Calculated properties

With DFT-r2SCAN, we obtain for MgAg2Sc in Fm-3m a B0 of 80 GPa.
Calculations on CdZn2S3 in P3m1 with Stillinger-Weber (force field) yield a B0 of 82 GPa.
Calculations on Al4PAsSb2 in P3m1 with PET-MAD-S 1.6 (machine-learned potential) yield a B0 of 61 GPa.
Calculations on CdHgSTe in Pmm2 with DFT-PBE yield a B0 of 42 GPa.
Calculations on SmY in P63/mmc with MACE-MPA-0 (machine-learned potential) (remark: not the ground state) yield a B0 of 41 GPa.
With MACE-MPA-0 (machine-learned potential), we obtain for TaNbC2 in C2/m a B0 of 356 GPa.
With SevenNet-l3i5 (machine-learned potential), we obtain for MnInGaO4 in R3m (remark: not the ground state) a B0 of 135 GPa.
With MACE-MPA-0 (machine-learned potential), we obtain for ZrVAl6 in P4/mmm a B0 of 109 GPa.